Calculated properties

Formula, Symmetry, System, Functional, Result
Ca4N4Si, P21/c, -, DFT (r2SCAN), "rms displacement of N along the a axis at 298 K 0.086 Å; RMS atomic displacement (N, b axis, 298 K) 0.080 Å; u_rms of N along c at 298 K 0.088 Å"
magnesium aluminum oxide (Mg3Al14O24), Cm, -, DFT (r2SCAN), "rms displacement of O along the a axis at 298 K 0.064 Å; RMS atomic displacement (O, b axis, 298 K) 0.062 Å; u_rms of O along c at 298 K 0.064 Å"
In2SSe2, C2/m, at 300 K, r2SCAN+rVV10, median group velocity of heat-carrying phonons along the direction of highest thermal conductivity 1.5 km s⁻¹; median lifetime of phonons carrying heat along the best-conducting direction 13 ps
FMnPSr, P4/nmm, -, DFT (r2SCAN), average self-force constant of Sr 102 N/m; average self-force constant of Mn 126 N/m; average self-force constant of P 122 N/m; average self-force constant of F 79 N/m